Calculated properties

## RbLiTeBr<sub>4</sub>Cl<sub>2</sub> (C2)
r²SCAN results
Debye temperature derived from elastic moduli: 125.9 K

## SrCa<sub>2</sub>PbTe<sub>4</sub> (P2/m)
r²SCAN results
Debye temperature derived from elastic moduli: 214.9 K

## LuMn<sub>2</sub>Al<sub>5</sub> (I4/mmm)
PET-OMat-S (machine-learned potential) results
Debye temperature derived from elastic moduli: 462.6 K

## BeSc<sub>2</sub>SiN<sub>4</sub> (I-42m)
r²SCAN results
Debye temperature derived from elastic moduli: 580.4 K

## NiSe (Cmcm)
GGA-PBEsol results
Debye temperature derived from elastic moduli: 269.9 K

## BiAlO<sub>3</sub> (P2<sub>1</sub>/m)
GGA-PBEsol results
Debye temperature derived from elastic moduli: 344.6 K

## InGa2BP4 (R3m)
r²SCAN results
Debye temperature derived from elastic moduli: 432.2 K

## LaNbP<sub>2</sub> (R-3m)
GGA-PBEsol results
Debye temperature derived from elastic moduli: 404.5 K

## CdSn<sub>3</sub>Se<sub>4</sub> (R-3m), ordered R3m structure with 25% unlike-atom pairs
MACE-MPA-0 (machine-learned potential) results
Debye temperature derived from elastic moduli: 186.0 K

## CsPbSb (P63mc)
r²SCAN results
Debye temperature derived from elastic moduli: 127.0 K

## CsMg<sub>2</sub>I<sub>5</sub> (C2)
r²SCAN results
Debye temperature derived from elastic moduli: 86.19 K

## RhCuZn4 (C2/m)
r²SCAN results
Debye temperature derived from elastic moduli: 303.8 K

## ScTiTaO<sub>6</sub> (P-31c)
r²SCAN results
Debye temperature derived from elastic moduli: 592.8 K

## IrZrTe<sub>4</sub> (P2/m)
r2SCAN+rVV10 results
Debye temperature derived from elastic moduli: 143.6 K

## Ru
EAM (force field) results
Debye temperature derived from elastic moduli: 551.1 K
measured: Debye temperature = 580 K (A3)

## NiAs-type PtSb
HSE results
Debye temperature derived from elastic moduli: 188.2 K

## Pd<sub>2</sub>CuSn (P4/mmm)
HSE results
Debye temperature derived from elastic moduli: 279.5 K

## NaLiZnTe<sub>2</sub> (P3m1)
GGA-PBEsol results
Debye temperature derived from elastic moduli: 200.5 K

## VTiAs2 (Pmc21)
r²SCAN results
Debye temperature derived from elastic moduli: 443.9 K

## Ru<sub>3</sub>Ge (Pm-3m)
r²SCAN results
Debye temperature derived from elastic moduli: 156.3 K

## In<sub>3</sub>Al<sub>2</sub>As<sub>3</sub>Sb<sub>2</sub> (Imm2)
PET-OMat-S (machine-learned potential) results
Debye temperature derived from elastic moduli: 245.1 K

## Ca<sub>2</sub>MgS<sub>3</sub> (P-3m1)
r²SCAN results
Debye temperature derived from elastic moduli: 485.8 K

## NaAgSe (Cmme)
GGA-PBEsol results
Debye temperature derived from elastic moduli: 116.1 K

## ZrTa2Ti3Sn3 (Amm2), on the lattice of Hf2ZrTi3Sn3
GGA-PBEsol results
Debye temperature derived from elastic moduli: 225.8 K